O vacancy close to the Ge(001)/Al2O3 interface, 2.5 Å into the amorphous Al2O3 from interface 1, the upper (001) face of Ge against Al2O3, total charge +1, reaction: H in the O vacancy → the vacancy + H on a nearby anion
functional: r2SCAN + harmonic transition-state theory
remark: one path at one site in one model; more than one step, with one saddle converged; only H's modes are counted, with one too many at the saddle; no tunnelling; not checked against measurements
hydrogen-to-deuterium isotope effect on the forward reaction rate at 125 °C: 0.6
hydrogen-to-deuterium isotope effect on the forward reaction rate at 400 °C: 0.8
factor by which the reverse reaction is faster with hydrogen than with deuterium at 125 °C: 1.5
factor by which the reverse reaction is faster with hydrogen than with deuterium at 400 °C: 1.3

Si dangling bond back-bonded to three Si atoms near the SiO2/Si(001) interface (model 3), 0.8 Å into the Si from interface 2, total charge 0, reaction: Si• + HF → Si-F + H
functional: r2SCAN + harmonic transition-state theory
remark: one path at one site in one model; the released atom ends up bonded, not free; only H's modes are counted; no tunnelling; not checked against measurements
hydrogen-to-deuterium isotope effect on the forward reaction rate at 125 °C: 4.9
hydrogen-to-deuterium isotope effect on the forward reaction rate at 400 °C: 2.7

threefold-coordinated Ge atom with one dangling bond and three Ge neighbours, near the interface between GeO2 and Ge(110), 0.8 Å into the Ge from interface 2, total charge 0, reaction: Ge• + H2 → Ge-H + H
functional: r2SCAN + harmonic transition-state theory
remark: one path at one site in one model; the released atom ends up bonded, not free; only H's modes are counted; no tunnelling; not checked against measurements
hydrogen-to-deuterium isotope effect on the forward reaction rate at 125 °C: 4.9
hydrogen-to-deuterium isotope effect on the forward reaction rate at 400 °C: 2.8
factor by which the reverse reaction is faster with hydrogen than with deuterium at 125 °C: 4.2
factor by which the reverse reaction is faster with hydrogen than with deuterium at 400 °C: 2.3

O vacancy near the amorphous SiO2/β-Ga2O3(-201) interface, 1.7 Å into the β-Ga2O3 from interface 1, total charge +2, reaction: H in the O vacancy + H on a nearby anion → the vacancy + H2
functional: r2SCAN + harmonic transition-state theory
remark: one path at one site in one model; the reactants have a lower arrangement; only H's modes are counted; no tunnelling; not checked against measurements
hydrogen-to-deuterium isotope effect on the forward reaction rate at 125 °C: 3.5
hydrogen-to-deuterium isotope effect on the forward reaction rate at 400 °C: 2.2

a Ga dangling bond (backed by three As) near the interface of Al2O3 on In0.5Ga0.5As(110), 1.2 Å into the In0.5Ga0.5As from interface 1, the upper (110) face of In0.5Ga0.5As against Al2O3, total charge 0, reaction: Ga-H + H2O → Ga-OH + H2
functional: r2SCAN + harmonic transition-state theory
remark: one path at one site in one model; only H's modes are counted; no tunnelling; not checked against measurements
hydrogen-to-deuterium isotope effect on the forward reaction rate at 125 °C: 2.2
hydrogen-to-deuterium isotope effect on the forward reaction rate at 400 °C: 1.8